{"compound": "β-MgPd3", "space_group": "Pm-3m", "system": "(111) surface, 9.0 Å film", "method": "GGA-PBE", "workfunction [eV]": 4.5}
{"compound": "SrIn2", "system": "(10-10) film, about 9 Å thick", "method": "GGA-PBE", "workfunction [eV]": 3.9}
{"compound": "Re3Co", "system": "(10-10) surface slab, thickness ≈ 9 Å, Mo substituted for the outermost Re", "method": "r²SCAN", "density of states within about 0.2 eV of the Fermi energy [states/eV per atom]": 1.164}
{"compound": "antifluorite dirubidium selenide", "space_group": "Fm-3m, cubic", "method": "GGA-PBE", "relative permittivity εr (electronic contribution, averaged over directions)": 3.337, "polarization-averaged long-wavelength refractive index": 1.827, "birefringence Δn (ne − no)": 0.000}
{"compound": "tetragonal zirconium(IV) oxide(100)", "system": "9.0 Å slab", "method": "r²SCAN", "remark": "doubtful: it includes the strain energy of another functional's geometry", "surface energy σ [J m-2]": 1.6, "observed": "ZrO2 (tetragonal, P42/nmc): mean surface energy 0.9 J/m² (powder, nanostructure, surface enthalpy, nanocrystalline, area from XRD crystallite size, oxide melt solution calorimetry)"}
{"compound": "MoRu3(0001)", "space_group": "P63/mmc, hexagonal", "system": "10.7 Å slab", "method": "GGA-PBEsol", "computed energy gap [eV]": 0.0}
{"compound": "HfWN2", "space_group": "P-3m1, trigonal", "method": "SevenNet-0 (machine-learned potential)", "B0 [GPa]": 411}
{"compound": "CsRbGa2S4", "space_group": "C2", "system": "(100) surface, 17.7 Å film", "method": "GGA-PBE", "surface energy σ [J m-2]": 0.2}
{"compound": "stishovite (silicon(IV) oxide)", "space_group": "P42/mnm, tetragonal", "system": "(100) surface plane, 12.7 Å slab", "method": "LDA", "valence band maximum below the vacuum level [eV]": 9.0, "observed": "SiO2 (amorphous): ionisation energy 9.4 eV"}
{"compound": "Ga3AlAs4", "space_group": "Cm, monoclinic", "method": "PW91", "remark": "doubtful: it includes the strain energy of another functional's geometry", "formation energy from the elements [eV atom⁻¹]": -0.4}
{"compound": "Mg2LaNi(001)", "space_group": "Cmcm, orthorhombic", "system": "16.5 Å slab", "method": "r²SCAN", "density of states within about 0.2 eV of the Fermi energy [states/eV per atom]": 0.475}
{"compound": "HfTiNb2N4", "space_group": "Pmm2", "system": "neutral N vacancy (next to 2 Hf, 2 Nb and 2 Ti), 32-atom cell, from the pure elements", "method": "GGA-PBE", "remark": "doubtful: it includes the strain energy of another functional's geometry", "formation enthalpy [eV]": 2.9}
{"compound": "Sc4In2O9", "space_group": "Cm, monoclinic", "method": "GGA-PBEsol", "formation energy from the elements [eV atom⁻¹]": -2.9}
{"compound": "MoFePt2", "space_group": "P4/mmm, tetragonal", "method": "MACE-MPA-0 (machine-learned potential)", "volume [Å^3/atom]": 15}
{"compound": "AgGaNBr(11-20)", "space_group": "R3m, rhombohedral", "system": "6.6 Å slab", "method": "r²SCAN", "valence band maximum below the vacuum level [eV]": 5.9}
{"compound": "TaWMo2", "space_group": "Cmm2, orthorhombic", "method": "GGA-PBE", "density of states within about 0.2 eV of the Fermi energy [states/eV per atom]": 0.444, "average band velocity magnitude at EF [10⁵ m/s]": 6.853, "polycrystalline shear modulus in the Voigt-Reuss-Hill approximation [GPa]": 113.9, "Young's modulus E in the Hill approximation [GPa]": 297.4}